{"formula": "Si(110) with H termination away from the reaction site", "case": "reaction SiH2CH3* → SiH* + CH4(g) (elimination from an adsorbed fragment; the group's CH3 leaves with one of its own H atoms) at two bonded surface atoms (Si-SiH2CH3 and Si-H), slab model with a 1.25 nm² lateral cell", "xc": "rev-vdW-DF2//r2SCAN+rVV10", "remark": "not checked against measurements", "E_a from the start of the path [eV]": 2.58, "backward barrier from the adsorbed products [eV]": 1.01}
{"formula": "amorphous SiO2 with 4.1 OH/nm²", "case": "reaction O-H* + AlCl3 → O-AlCl2* + HCl (first ligand exchange), slab model with a 1.45 nm² lateral cell", "xc": "rev-vdW-DF2//r2SCAN+rVV10", "remark": "r2SCAN+rVV10 missed its lab check on barriers; a lower path may exist; one patch of a glass that a learned potential made", "activation barrier relative to the adsorbed state [eV]": 0.69, "transition state energy with respect to the isolated reactants [eV]": -1.00, "backward barrier from the adsorbed products [eV]": 0.06, "overall kinetic barrier for reaction and desorption (largest cumulative climb between any state and a later one) [eV]": 0.90}